First-principles data

formula; space group; case; functional; remark; result
PtAg2Cu3; Pmmm; (110) slab, 6.6 Å slab; HSE; doubtful: it includes the strain energy of another functional's geometry; E_surf 1.0 J/m^2
AuCu2Zn; Pmm2; (110) slab, 10.8 Å slab; HSE12s; doubtful: it includes the strain energy of another functional's geometry; E_surf 1.0 J/m^2
VNbO4; C2/c; (010) surface, 10.0 Å film; r²SCAN; doubtful: the cell isn't fully relaxed; magnetic moment 0.3 μB/atom
TiTaAlN; P-6m2; -; r2SCAN+SOC; doubtful: it includes the strain energy of another functional's geometry; ΔH_f -1.0 eV atom⁻¹
V2Ru3Zn; P4/mmm; Cu substituting for Ru (next to 6 Ru and 8 V), 1 in 12; HSE; -; N(E) within ~0.4 eV of E_F 0.223 states/eV per atom
Sc2CuGe2; C2/m; (010) slab, 8.1 Å slab; HSE; -; N(E) within ~0.2 eV of E_F 0.514 states/eV per atom
Pb2RuBiO6; P21/c; (001) slab, 4.2 Å slab; r²SCAN; not the ground state; ionization energy 4.5 eV
BaCrSeO6; C2; O(i) (q = 0), supercell of 27 atoms; r²SCAN; -; "total spin magnetic moment of the cell 6 μ_B; largest local magnetic moment (spin contribution) 2.069 μ_B"